Calculated properties

Ge₇Sn [No. 156], biaxially strained by +3% in the (0001) plane; PBEsol; energy relative to the unstrained cell: 17.91 meV/atom; mean in-plane stress, positive in tension: 3.894 GPa
RuNbO₄ [No. 65], [001]–[010] shear strain: +1.5%; SevenNet-l3i5 (machine-learned potential); energy relative to the unstrained cell: 0.412 meV/atom; shear stress: 0.765 GPa
CdI2-type magnesium dibromide, biaxially strained by -0.5% in the (0001) plane; PET-MAD-S 1.6+D3(BJ) (machine-learned potential); energy relative to the unstrained cell: 0.316 meV/atom; mean in-plane stress, positive in tension: -0.398 GPa
caesium silver antimony chloride double perovskite [No. 225], [110]–[001] shear strain: +1.8%; TPSS; energy relative to the unstrained cell: 0.239 meV/atom; shear stress: 0.142 GPa